Calculated properties

Within PBEsol + defect scattering theory, a vacant Al site in LuAl2 (Fd-3m) (remark: not checked against measurements) is found to have a dilute-limit defect resistivity per at.% of 24.0 μΩ cm per at.%. Within transition-state theory on rev-vdW-DF2//r2SCAN+rVV10, the reaction Ru(EtCp)2 → C14H17Ru* + H* (by C-H scission; Ru(EtCp)2 = bis(ethylcyclopentadienyl)ruthenium) at a full inhibitor layer of 1,3-dimethylimidazol-2-ylidene (bound by IMe → C5H7N2* + ½ H2; 3.4 per nm²), less one molecule per cell, on bare copper(111) (1.48 nm² cell, gas at 10 Pa) (remark: not checked against measurements; an unconfirmed saddle; with estimated vibrations) is found to have an Arrhenius activation energy for reaction from the adsorbed state (250 °C) of 1.60 eV, a log10 of the surface reaction rate constant relative to the adsorbed state, k in s⁻¹, T = 250 °C of -1.5, a common logarithm of the rate coefficient for the reverse process (per second) at 250 °C of 6.4 and a log10 of the reaction probability at 250 °C of -13.8. the gas-phase reaction e + Hf(SH)4 → SH⁺ + Hf(SH)3 + 2e was studied in CCSD(T)//ωB97X-D3(BJ) (remark: not checked against measurements), where its thermochemical onset at 0 K equals 14.46 eV. Within r2SCAN with spin–orbit coupling + Boltzmann transport with a constant mean free path, AuTe2I (Pmma) (r2SCAN structure, axes b < c < a) (remark: not checked against measurements; without dispersion, so weakly bound layers or chains may lie too far apart; its Fermi surface is small, so slight doping could change this greatly) is found to have a transverse ordinary magnetoresistance Δρ/ρ_0 (three-axis mean, B × mean free path = 100 T·nm) of 2.8 %, a transverse ordinary magnetoresistance Δρ/ρ_0 (three-axis mean, B × mean free path = 1000 T·nm) of 150 %, a longitudinal orbital MR (three-axis average, field × mean free path = 100 T nm) of 0.36 % and a longitudinal orbital MR (three-axis average, field × mean free path = 1000 T nm) of 3.1 %. Within B2GP-PLYP-D3(BJ)//ωB97X-D3(BJ), the gas-phase dissociative ionization e⁻ + AlMe2(dmae) → AlMe2⁺ + dmae + 2 e⁻ (dmae: 2-dimethylaminoethoxo) (remark: not checked against measurements) is found to have a thermochemical onset at 0 K of 12.09 eV. Within ωB97X-D3(BJ), the gas-phase abstraction reaction of H atoms with TiI4 to give TiI3 and HI is found to have a Δ_rS(298 K, 1 bar) of 63.8 J/(mol K) and a ΔZPE of reaction of 11.3 kJ/mol. Within r²SCAN, an O atom (bonded to 4 In; to 3 In without the defect; 2.91 Å from the defect) at interstitial H (charge -1; as H on metal; nearest metals In at 1.9 Å, In at 1.9 Å, Zn at 3.0 Å, Ga at 3.3 Å and In at 3.4 Å) in amorphous multicomponent oxide with In, Ga and Zn cations in a mole ratio of 2:2:1 (remark: such values missed their lab check; a learned potential made the glass; usually not the lowest form at this charge) is found to have a ¹⁷O QCC (C_Q) of 3.85 MHz and a η_Q of 0.72. a layer of adsorbed CHC on silicon-terminated TiSi2 (111) with the C54 structure (Strukturbericht) (1.36 nm² cell) was studied in r2SCAN+rVV10//rev-vdW-DF2 (remark: not checked against measurements; the surface itself rearranges; a forced packing, past saturation), where its E_form per adsorbate (mean, 12.5 nm⁻², reference states CH4(g), H2(g)) equals 4.12 eV. Within DD-r2SCAN, Si on a lattice site next to B on a lattice site in C (Fd-3m) (in its lowest form at each charge) (remark: the pair may not be bound) is found to have a lowest principal value of the defect elastic dipole, q = -1, Fermi energy at the valence-band maximum (expansion positive) of 31.3 eV, an intermediate principal value of the elastic dipole tensor (positive = expansive) for charge state -1, Fermi level at the VBM of 31.3 eV and a maximum principal elastic dipole, charge -1, E_F − E_VBM = 0 (positive for expansion) of 31.9 eV. Within LC-ωPBE-D3(BJ)/SMD//B3LYP-D4, the water-induced splitting of the Si–N linkage of Si(NH2)3-NHSi(OH)3 (a molecular model of silicon nitride) in aqueous media (3 further explicit waters, in pure water, associative path) (remark: this method missed its lab check) is found to have a ΔG(separated reactants → reactant complex) at 25 °C of 3.7 kJ/mol, a Gibbs free energy difference ΔG at 25 °C of transition state 1 (Si-O formation accompanied by H transfer) with respect to the sum of the isolated reactants of 46.1 kJ/mol, a Gibbs free energy of the first intermediate (adduct) relative to the separated reactants at 25 °C of -10.5 kJ/mol, a G(TS2) − G(separated reactants) for H transfer at 25 °C of 30.0 kJ/mol, a free energy of intermediate 2 (an adduct) with respect to the isolated reactants at 25 °C of -13.9 kJ/mol and a G_rel of the 3rd intermediate (adduct, T = 25 °C, zero at isolated reactants) of 11.2 kJ/mol. Within harmonic transition-state theory on optB88-vdW//rev-vdW-DF2, on Mo(111), the step SiH3OC(CH3)(CHC(CH3)(O))(a) → acac(a) + SiH3(a) (acac: acetylacetonate) (remark: the same calculation in rev-vdW-DF2 missed its lab check on barriers; a lower, chelated state may have been missed; it probably has a faster way to split; only an estimate, as no saddle converged) is found to have a log10 of the forward rate constant in s⁻¹ at 200 °C of 11.9, a log10 of the forward rate constant in s⁻¹ at 300 °C of 12.1 and a log10 of the forward rate constant in s⁻¹ at 400 °C of 12.1. a free-standing (110) film of 4 cation layers cut from rutile (P42/mnm) GeO2 (2×1 cell, with 1 H2O taken up on each face per 36 Å² cell) was studied in r2SCAN+rVV10 (remark: not checked against measurements), where its ⟨d_M–OH⟩ for surface μ_2-OH equals 1.93 Å and its avg. OH Bader charge (at the surface, bound to 2 cations) equals -0.60 e. nickeline (NiAs) ((11-20) top surface, current along [0001], single crystal with fully diffuse surfaces) was studied in r2SCAN + a Boltzmann size-effect model (remark: not checked against measurements; its bulk resistivity comes from a calculation that missed its lab check; the lattice has imaginary phonons at 295 K in one or more functionals), where its resistivity of a 5 nm wide square wire at 295 K equals 31.5 μΩ cm, its resistivity of a 10 nm wide square wire at 295 K equals 22.6 μΩ cm and its resistivity of a 20 nm wide square wire at 295 K equals 18.0 μΩ cm. Within RPBE//rev-vdW-DF2, adsorbed COOH on Rh(211) (remark: the same calculation in rev-vdW-DF2 missed its lab check) is found to have a ΔE_f (vs. H2O(g), CH4(g), H2(g)) of 1.69 eV. Within HSE06 ΔSCF, an Al atom (bonded to 4 O at 1.71 to 1.82 Å; 2.8 Å from the defect's centre; 3.0 Å into the amorphous Al2O3 from the interface) at an O vacancy with added H (charge +1; 0.3 Å into the amorphous Al2O3 from the interface) in a stack of amorphous SiO2 capped with amorphous Al2O3 (remark: atoms' shifts narrowly missed their lab check; one small model of the interface; includes a wider rearrangement of the stack; the frozen core made Al's shifts 12% off in test molecules) is found to have an Al 2p CLS vs. the same atom with the defect absent of 1.34 eV. A Cl atom (in Cl3Si; bonded to Si, and to Hf of the surface; one of 2 alike) of reacted SiCl4 (split into Cl3Si (on Hf and O) and Cl (on Hf)) on HfO2(-111) (monoclinic, clean surface) (coverage 0.76 per nm²) was studied in HSE06 ΔSCF on r2SCAN+rVV10 geometries (remark: not checked against measurements; other products may be lower), where its Cl 2p3/2 binding energy shift relative to Cl bonded to Si in gas-phase SiCl4 equals -0.92 eV.